Task: estimate the r²SCAN+rVV10 result for Sn in place of Nb at the 180° domain wall on (11-20) in R3c LiNbO3 (the Y wall, charge -1, defect at (0, 0, 0) of the non-polar parent's rhombohedral cell, one defect per 82 Å² of wall).
Answer: smallest Sn bond length, most stable domain-wall configuration 2.02 angstrom, Bader charge on Sn at the lowest-energy domain-wall site 2.63 e, shortest bond distance around Sn in the more stable domain 2.01 angstrom and Bader partial charge of the tin atom in its preferred domain 2.62 e